Task: estimate the r2SCAN result for Y3Ag3Ga8 (space group Immm).
Answer: electrons per atom (filled shells, Y 4d) 2.2, band centre from the Fermi level (filled shells, Y 4d) -2.79 eV, electrons per atom (filled shells, Ag 4d) 9.7, band centre from the Fermi level (filled shells, Ag 4d) -5.64 eV, electrons per atom (filled shells, Ga 4s) 1.0 and band centre from the Fermi level (filled shells, Ga 4s) -7.30 eV

Q: What does r2SCAN give for BaLaPd2Ga2 (space group P-3m1, #164)?
A: The electrons per atom (filled shells, Ba 5p) is 5.9, the band centre from the Fermi level (filled shells, Ba 5p) is -13.82 eV, the electrons per atom (filled shells, La 5d) is 2.1, the band centre from the Fermi level (filled shells, La 5d) is -2.48 eV, the electrons per atom (filled shells, La 4f) is 0.2 and the band centre from the Fermi level (filled shells, La 4f) is -1.93 eV.

Task: estimate the r2SCAN result for ScNi2Si2 (space group P4/nmm, #129).
Answer: bulk modulus 161 GPa

Q: What does r2SCAN give for Ba3CaNb2O9 (space group P-3m1, #164)?
A: The field gradient Vzz (Ca) is -1.25 ×10²¹ V/m², the field gradient's asymmetry (Ca) is 0.00, the quadrupole coupling size (Ca) is 1.24 MHz, the highest NQR line (Ca) is 0.265 MHz, the field gradient Vzz (Nb) is 1.46 ×10²¹ V/m² and the field gradient's asymmetry (Nb) is 0.00.

Task: estimate the r2SCAN result for ScHfW4 (space group F-43m, #216).
Answer: states at Fermi level with spin-orbit coupling 0.58 per eV per atom and cohesive energy with spin-orbit coupling 6.77 eV/atom

Q: What does r2SCAN give for ε-ZrH2?
A: The states at the Fermi level per eV per atom of its element (Zr 4d) is 0.53 and the states at the Fermi level per eV per atom of its element (H 1s) is 0.002.

Task: estimate the r2SCAN result for SrPt2GaGe (space group P4/nmm, #129).
Answer: colour CIELAB (L*) 85, colour CIELAB (a*) -2, colour CIELAB (b*) 15 and colour CIELAB (C*) 15

Q: What does r2SCAN+rVV10 give for BaMgSbF (space group P4/nmm, #129)?
A: The distance to the next valence band is 0.00 eV.

Q: What does r2SCAN give for SrCu6Sn2 (space group P4/mmm, #123)?
A: The mean Bader basin volume (Sr) is 19.4 Å³, the mean Bader basin volume (Cu) is 14.1 Å³ and the mean Bader basin volume (Sn) is 27.1 Å³.

Q: What does r2SCAN give for PdAg2Au3 (space group P2_1/m, #11)?
A: The states at the Fermi level is 0.28 per eV per atom.

Q: What does HSE06 give for KSbO3 (space group Fd-3m, #227)?
A: The computed least direct gap is 3.42 eV, the computed band gap with spin-orbit coupling is 3.15 eV and the computed least direct gap with spin-orbit coupling is 3.41 eV.

Q: What does r2SCAN+rVV10 give for C24H24CuN6O14S2 (space group P-1)?
A: The site moments (Cu) is 0.64 μB.

Task: estimate the r2SCAN result for Li2Ga3VO8 (space group P1, #1).
Answer: electrons per atom (filled shells, O 2p) 4.9 and band centre from the valence band top (filled shells, O 2p) -2.16 eV

Task: estimate the r2SCAN result for HfTi4Ni (space group P4/mmm, #123).
Answer: permittivity at 633 nm (ε1) -7.3 and permittivity at 633 nm (ε2) 18

Task: estimate the r2SCAN result for Sc3RhPdGa3Ge (space group P-6).
Answer: shear modulus 48.9 GPa, Young's modulus 129 GPa, Poisson ratio 0.31, density 6.67 g/cm³, hydrostatic bulk modulus 116 GPa and universal anisotropy index 0.87

Task: estimate the r2SCAN result for Li2SiAs2 (space group Ibam, #72).
Answer: energy above hull 48 meV/atom, cohesive energy 3.21 eV/atom and density 3.18 g/cm³

Task: estimate the r2SCAN result for Sr2RhAu (space group P21/m).
Answer: elastic constant (C11) 70.6 GPa, elastic constant (C12) 38.8 GPa, elastic constant (C13) 27.2 GPa, elastic constant (C22) 65.8 GPa, elastic constant (C23) 28.8 GPa and elastic constant (C33) 65.1 GPa

Q: What does r2SCAN give for BaPd4Si2 (space group P4_2/mnm, #136)?
A: The interband ε2 (0.5 eV) is 53, the interband ε2 (0.75 eV) is 47, the interband ε2 (1 eV) is 25, the interband ε2 (1.25 eV) is 31, the interband ε2 (1.5 eV) is 24 and the interband ε2 (2 eV) is 14.

Task: estimate the r2SCAN result for Si64Se (space group P-43m, #215).
Answer: states at the Fermi level 0.10 per eV per atom

Task: estimate the r2SCAN+U result for Rb3Co2F9 (space group C2, #5).
Answer: energy above hull 27 meV/atom and density 4.11 g/cm³

Task: estimate the r2SCAN+rVV10 result for BaGaSb3 (space group Cc, #9).
Answer: band centre from the valence band top (filled shells, Sb 5s) -8.68 eV, electrons per atom (filled shells, Sb 5p) 3.6 and band centre from the valence band top (filled shells, Sb 5p) -2.15 eV

Q: What does r2SCAN give for Ca2Au3In4Ge2 (space group Cmmm)?
A: The volume is 23.4 Å³/atom.

Q: What does r2SCAN+rVV10 give for C5H10N2O2 (space group P2_1/c, #14)?
A: The electrons per atom (filled shells, N 2p) is 4.1 and the band centre from the valence band top (filled shells, N 2p) is -4.99 eV.

Task: estimate the r2SCAN+rVV10 result for C34H22N6O14Zn4 (space group P-1, #2).
Answer: distance to the next valence band 0.00 eV

Q: What does r2SCAN give for Cs2MoC2O4S5 (space group Pna21)?
A: The field gradient Vzz (Mo) is 3.92 ×10²¹ V/m², the field gradient's asymmetry (Mo) is 0.39, the quadrupole coupling size (Mo) is 2.08 MHz and the highest NQR line (Mo) is 0.607 MHz.

Task: estimate the r2SCAN result for Fe2Pt3Cu2 (space group Cmmm, #65).
Answer: resistivity times mean free path along worst axis 17.8 ×10⁻¹⁶ Ω m² and spin polarisation of current 34 %

Q: What does r2SCAN give for W3Cr2 (space group P4/mmm, #123)?
A: The states at the Fermi level per eV per atom of its element (W 5d) is 0.26 and the states at the Fermi level per eV per atom of its element (Cr 3d) is 0.60.

Task: estimate the r2SCAN+rVV10 result for beta-CsPbIBr2.
Answer: mean electron effective mass 0.21 m_e

Task: estimate the r2SCAN result for Sc3Co2Ni (space group P4/mmm, #123).
Answer: shear modulus 62.9 GPa, Young's modulus 158 GPa, Poisson ratio 0.25, density 5.54 g/cm³, hydrostatic bulk modulus 106 GPa and universal anisotropy index 0.03

Q: What does r2SCAN give for Ag2ZnGa6 (space group C2/m, #12) (remark: elastically unstable)?
A: The elastic constant (C44) is 14.4 GPa, the elastic constant (C55) is 20.5 GPa, the elastic constant (C66) is 5.2 GPa, the elastic constant (C15) is -6.7 GPa, the elastic constant (C25) is 6.6 GPa and the elastic constant (C35) is 5.0 GPa.

Task: estimate the r2SCAN result for Hf2RhIr (space group Cmcm).
Answer: volume 17.8 Å³/atom

Q: What does r2SCAN give for CuAsS2 (space group Pna2_1, #33)?
A: The distance to the next valence band is 0.00 eV.